First-principles data

## BiTlSeTe(11-20) slab (R3m), slab thickness = 4.3 Å
PET-OMAD-S (machine-learned potential) results
surface energy per unit area: 0.26 J/m^2

## MoW2Si4Ge2(0 0 1) slab (C2), slab thickness = 13.4 Å
PET-OMat-S (machine-learned potential) results
surface energy per unit area: 1.22 J/m^2

## cubic indium phosphide(1 1 0) slab (F-43m), slab thickness = 6.3 Å
SevenNet-0+D3(BJ) (machine-learned potential) results
surface energy per unit area: 0.74 J/m^2
experiment: surface energy 0.86 J/m² (single crystal, (110) face, indentation bend fracture)

## Zr2Fe (I4/mcm), (101) surface, 6.3 Å film
DFT-LDA results
remark: doubtful: it includes the strain energy of another functional's geometry
surface energy per unit area: 2.13 J/m^2

## MoW2Si6(0 0 1) slab (C222), slab thickness = 13.2 Å
DFT (PBE) results
remark: doubtful: it includes the strain energy of another functional's geometry
surface energy per unit area: 1.98 J/m^2

## rock-salt tantalum carbide(1 1 0) slab (Fm-3m), slab thickness = 7.9 Å
PET-MAD-S 1.6 (machine-learned potential) results
surface energy per unit area: 3.62 J/m^2
experiment: TaC (phase not stated): mean surface energy 1.29 J/m² (1373 K)

## HfZrNi2Sn2 (R3m), (11-20) surface, 4.3 Å film
PET-OMat-S+D3(BJ) (machine-learned potential) results
surface energy per unit area: 2.08 J/m^2

## Pd (Fd-3m), (001) surface, 4.8 Å film
r2SCAN meta-GGA results
surface energy per unit area: 1.62 J/m^2
experiment: Pd (fcc, Fm-3m): mean surface energy 2.1 J/m²